Computed values

Formula	Symmetry	System	Method	Result
B8 AlAs	-	Fe(Al), 1 in 18	rMS-RPBEl	average DOS within approximately ±0.4 eV of the Fermi level 0.237 states/eV per atom; spin polarization near E_F -3.61 %; total spin moment m_s of the cell 2.687 Bohr magnetons; highest spin moment of any atom 2.693 Bohr magnetons
ScZnGaO4	R3m	P substituting for O (next to 3 Sc and 1 Zn), 1 in 16	r²SCAN	total spin moment m_s of the cell 0.999 Bohr magnetons; highest spin moment of any atom 0.347 Bohr magnetons
monoclinic Sn4Se3S2	Cm, no. 8	-	GGA-PBEsol	atomic volume 26 A^3/atom
La5Zn2Te	I4/mcm	neutral Te interstitial, 32-atom cell, from the pure elements	PET-OMat-S (machine-learned potential)	energy of formation -1.3 eV